Simulation summary

We ran hybrid DFT (HSE06) on an O atom (bonded to 2 Ge at 1.74 to 1.77 Å with an angle of 129°; 4.2 Å from the defect's centre; at the interface) at a Ge dangling bond (backed by three Ge) (charge -1; 1.1 Å into the Ge from the interface) in a stack of GeO$_2$/Ge(001) interface (remark: one small model of the interface) and found that its O IAO charge (ground state) is -0.83 e.

We ran hybrid DFT (HSE06) on an O atom (bonded to 1 Si at 1.64 Å and 2 Hf at 2.26 to 2.33 Å; 2.6 Å from the defect's centre; 1.0 Å into the amorphous HfO2 from the interface) at interstitial H (charge -1; 1.5 Å into the amorphous SiO2 from the interface) in a stack of HfO$_2$ on SiO$_2$ (both amorphous) (remark: one small model of the interface) and found that its O IAO charge (ground state) is -0.89 e.